r²SCAN+rVV10 predicts that the reaction N-H* + MoO2Cl2 → N-MoO2Cl* + HCl at a full inhibitor layer of CF3C2H4SH (bound by CF3C2H4SH + NH2* → C3H4SF3* + NH3; 3.4 per nm²) on a-Si$_{3}$N$_{4}$ surface bearing 4.3 NH$_{2}$ groups and 4.3 NH groups per nm² (A = 1.16 nm² per cell) (remark: an unconfirmed saddle; one patch of a glass that a learned potential made; the slab has a lower form) has a reacting Mo-N distance at the transition state of 2.01 Å, a reacting N-H distance at the transition state of 1.38 Å, a reacting Mo-Cl distance at the transition state of 3.13 Å and a reacting H-Cl distance at the transition state of 1.51 Å.
DD-r²SCAN predicts that B on Ga's site next to a vacancy of Ga in wurtzite GaN [P63mc] (net spin 1 μB at charge -2 and 0 μB at charge -3) (remark: such values missed their lab check) has a relaxation energy (charge -2, from the geometry of charge -3) of 0.70 eV, a Huang Rhys factor (charge -2, from the geometry of charge -3) of 14, an effective phonon energy (charge -2, along the -2/-3 configuration coordinate) of 44 meV, a relaxation energy (charge -3, from the geometry of charge -2) of 0.77 eV, a Huang Rhys factor (charge -3, from the geometry of charge -2) of 15 and an effective phonon energy (charge -3, along the -2/-3 configuration coordinate) of 48 meV.
PBEsol on rescaled r²SCAN geometries predicts that Cl bound to the N vacancy in ZrN [Fm$\bar{3}$m] (Cl coordination: 6 Zr + 12 N, incl. E$_{f}$ of the N vacancy, μ_Cl from Cl$_{2}$(g), μ_N from elemental N) (remark: not checked against measurements) has a solution energy (without zero-point energy) of 4.09 eV and a solution energy (with zero-point energy from r2SCAN) of 4.14 eV.
TASK on r²SCAN geometries gives 4H-SiC:P (P63mc, 1.56% of Si sites, [P] = 7.6×10²⁰ cm⁻³) (ordered array of neutral impurities on quasi-cubic (k) sites, 4 nearest-neighbor C, pure host's r2SCAN lattice, local symmetry 3m, spin-orbit coupling neglected) (remark: not checked against measurements; another form is close in energy, and other methods may prefer it) a Fermi level above the conduction band edge (undoped host with as many electrons in rigid bands) of 0.336 eV and a density of states at the Fermi level (undoped host with as many electrons in rigid bands) of 5.2e+21 per eV per cm³.
ωB97X-D3(BJ) predicts that gaseous CHFCl2 (name: dichlorofluoromethane) has a C-H distance of 1.087 Å, a C-F distance of 1.350 Å, a C-Cl distance (center to ligand) of 1.758 Å, a Cl-C-Cl angle of 111 degrees, a Cl-C-F angle of 109 degrees and a Cl-C-H angle of 109 degrees.
scalar-relativistic CCSD(T) predicts that an isolated pair of neutral Ir and Pt atoms (lowest electronic state found, head-on collision, by centre-of-mass energy) (remark: not checked against measurements; lacks spin-orbit coupling, which matters here) has a distance of closest approach (at 3 eV) of 1.797 Å, a distance of closest approach (at 10 eV) of 1.662 Å, a distance of closest approach (at 30 eV) of 1.479 Å, a distance of closest approach (at 100 eV) of 1.238 Å and a distance of closest approach (at 300 eV) of 1.013 Å.
LAK on r²SCAN geometries predicts that an O atom (bonded to 2 Ga and 1 Zn; 2.82 Å from the defect) at interstitial H (charge -1; as H on metal; nearest metals Ga at 1.6 Å, Zn at 2.1 Å, Ga at 2.7 Å, Ga at 3.1 Å and Ga at 3.2 Å) in amorphous In-Ga-Zn oxide (In:Ga:Zn = 1:2:1) (remark: such values missed their lab check; a learned potential made the glass; usually not the lowest form at this charge; includes a lasting rearrangement of the glass) has a quadrupole coupling C_Q of ¹⁷O of 4.21 MHz.
PBEsol ΔSCF on r²SCAN geometries predicts that the H$_{i}$–Sn$_{Zn}$ complex in B4 ZnO (charge +1, atom: Zn with 4 O at 1.94 to 2.03 Å, 2.3 Å from the defect) (remark: such values missed their lab check, which had only other elements) has a core-level Zn 2p binding-energy shift (relative to the perfect crystal) of 0.66 eV.
RPBE predicts that CaCu5-type Cu$_{5}$Y (remark: not checked against measurements) has a ballistic conductance per area (across the (0001) plane) of 0.939 ×10¹⁵ S/m², a ballistic conductance per area (across the (10-10) plane) of 0.573 ×10¹⁵ S/m², a ballistic conductance per area (across the (11-20) plane) of 0.604 ×10¹⁵ S/m², a ballistic conductance per area (across the (10-11) plane) of 0.849 ×10¹⁵ S/m² and a ballistic conductance per area (mean over all planes) of 0.748 ×10¹⁵ S/m².
r²SCAN-D4//ωB97X-D3(BJ) predicts that gaseous GeMe3(NCO) (name: (isocyanato)trimethylgermane) (remark: not checked against measurements; the ion is at best metastable) has an anion vertical detachment energy of 1.05 eV.
r²SCAN+rVV10 gives a surface Ga atom (bonded to 4 O, and to N of the adsorbate; 0.9 Å below the adsorbate-free surface's top heavy atom) beside intact adsorbed SiH(NMe2)3 on amorphous InGaZnO4 with 6.9 OH per nm² (coverage 0.86 per nm²) (remark: one small patch, and a learned potential made the glass; the surface is metastable, as it has a lower form; at best metastable, as a reacted form is lower) a shortest bond length Ga-O of 1.85 Å, a longest bond length Ga-O of 1.97 Å and a bond length Ga-N (to the adsorbate) of 2.04 Å.
LDA predicts that polar orthorhombic (Pca2_1) ZrO$_{2}$, Sn on 6.25% of cation sites, uncompensated O vacancies on 1.56% of O sites (stress-free, one Zr$_{30}$Sn$_{2}$O$_{63}$ SQS, monodomain, 1 = long axis, 3 = polarization direction with fluorite as the nonpolar reference) (remark: not checked against measurements) has an elastic constant C11 of 370 GPa, an elastic constant C22 of 364 GPa, an elastic constant C33 of 355 GPa, an elastic constant C23 of 122 GPa, an elastic constant C13 of 112 GPa and an elastic constant C12 of 147 GPa.
rev-vdW-DF2 predicts that decomposition of adsorbed Al(CH$_{3}$)$_{3}$ to adsorbed Al(CH$_{3}$)$_{2}$ and adsorbed CH$_{3}$ on the Mo(111) surface has a Al-C distance in the transition state (breaking bond) of 2.61 Å, a magnitude of the transition state's imaginary frequency (rigid slab) of 44 cm-1, a net Bader charge on the adsorbate in the transition state of -0.30 e and a zero-point correction to the forward barrier of -0.04 eV.
RPBE//rev-vdW-DF2 predicts that cyclo[CH$_{2}$CH$_{2}$CH$_{2}$CH$_{2}$CH$_{2}$]* ⟶ cyclo[CH$_{2}$CH$_{2}$CH$_{2}$CH$_{2}$CH]* + H* on CoSi$_{2}$(111) with Si termination (remark: the reactant is unbound in this method, so this means little) has an activation barrier from the adsorbed reactant of 1.35 eV.
r²SCAN+rVV10 predicts that the reaction O-H* + Hf(NMe2)4 → O-Hf(NMe2)3* + HNMe2 (first ligand exchange) on hydroxylated anatase TiO2(001), with 4.7 terminal OH per nm² (1.28 nm² cell) (remark: this method missed its lab check on barriers; no saddle was found) has an activation barrier (from the start of the path) of 0.00 eV and an overall barrier (largest rise from any state to a later one, desorption included) of 0.60 eV.
r²SCAN+rVV10 predicts that a neutral In atom on Ge's site in Cl-covered Ge(001)-2×1 (1.28 nm² cell) (remark: this method missed its lab check) has a segregation energy from the ninth atomic layer to the top atomic layer (negative if favourable) of -0.57 eV, a segregation energy from the ninth atomic layer to the second atomic layer (negative if favourable) of -0.07 eV, a segregation energy from the ninth atomic layer to the third atomic layer (between the dimer rows) (negative if favourable) of -0.32 eV, a segregation energy from the ninth atomic layer to the third atomic layer (under a dimer row) (negative if favourable) of 0.19 eV, a segregation energy from the ninth atomic layer to the fourth atomic layer (between the dimer rows) (negative if favourable) of -0.18 eV and a segregation energy from the ninth atomic layer to the fourth atomic layer (under a dimer row) (negative if favourable) of 0.18 eV.
r²SCAN+rVV10 gives Mg$_{Hf}$ in CdI2-type HfS$_{2}$ (remark: this charge state isn't settled) a Bader charge of the Mg atom (defect charge 0) of 1.69 e and a Bader charge of the Mg atom (defect charge -2) of 1.70 e.
DD-PBE0 gives nitrogen substituting for oxygen in amorphous indium zinc oxide with In:Zn = 5:1 (at an O site with original In–O bond lengths of 2.09, 2.14 and 2.19 Å) (remark: a learned potential made the glass; not checked against measurements, and a related check on crystals missed; a single hole may be bound too weakly; one site in one model) a transition level below conduction band (+1/0) of -0.06 eV, a transition level below conduction band (0/-1) of 0.28 eV, a transition level above valence band (+1/0) of 2.53 eV and a transition level above valence band (0/-1) of 2.19 eV.
r²SCAN on HSE06 geometries gives W on Hf's site in monoclinic HfO2 [P21/c] (charge +1, spin 1/2, about C1 symmetry, nucleus: W with 7 O at 1.91 to 2.21 Å, part of the defect and with the most spin) a net spin on the atom (in its Voronoi cell) of 0.746 electrons.
GGA-PBEsol gives Mg3Ir [P63cm] (r2SCAN structure) a product ρλ of resistivity and mean free path (constant mean free path, along a) of 17.3 ×10⁻¹⁶ Ω m², a product ρλ of resistivity and mean free path (constant mean free path, along c) of 15.7 ×10⁻¹⁶ Ω m² and a product ρλ of resistivity and mean free path (constant mean free path, from the conductivity's mean over directions) of 16.7 ×10⁻¹⁶ Ω m².
HSE gives Ga on Hf's site in HfZrO4 [Pc] (net spin 1 μB at charge 0 and 0 μB at charge -1) (remark: the same atoms are lower as another defect; the host also self-traps holes; from an extrapolated curve; such barriers missed their lab check, and real ones can be far lower) a classical capture barrier from the configuration-coordinate curves (hole capture at charge -1) of 0.02 eV and a Marcus capture barrier (hole capture at charge -1) of 0.03 eV.
r²SCAN+rVV10 predicts that p-toluidine adsorbed on clean tungsten (110) surface (A = 1.13 nm² per cell) has a shortest distance from the molecule's C to the surface's W of 2.18 Å, a shortest distance from the molecule's N to the surface's W of 2.28 Å, an elongation of the molecule's most stretched C-C bond on adsorption of 6 % and a net Bader charge of the adsorbed molecule of -1.20 e.
r²SCAN+rVV10 predicts that the reaction H(g) + F* → HF(g) (abstraction by a radical) at a surface C atom at a step's edge on bilayer-stepped 4H-SiC(0001), otherwise H-saturated (next to an H-covered C atom, in-plane cell area 2.62 nm²) (remark: not checked against measurements) has an adsorption energy before reaction (negative if bound) of -0.07 eV, a reaction energy (from the separated reactants to the separated products) of -1.85 eV, a reaction energy (from the separated reactants to the adsorbed products, before desorption) of -2.06 eV and a desorption energy of the gaseous product of 0.21 eV.
transition-state theory with Eckart tunneling on r²SCAN-D4//ωB97X-D3(BJ) gives the gas-phase ligand-exchange reaction Ga(CH$_{3}$)$_{3}$ + SiH$_{2}$Cl$_{2}$ → Ga(CH$_{3}$)$_{2}$Cl + SiH$_{2}$ClCH$_{3}$ (remark: not checked against measurements) a log10 of the rate constant in cm³ molecule⁻¹ s⁻¹ (100 °C, high-pressure limit) of -27.6, a log10 of the rate constant in cm³ molecule⁻¹ s⁻¹ (200 °C, high-pressure limit) of -24.9, a log10 of the rate constant in cm³ molecule⁻¹ s⁻¹ (300 °C, high-pressure limit) of -23.1 and a log10 of the rate constant in cm³ molecule⁻¹ s⁻¹ (400 °C, high-pressure limit) of -21.8.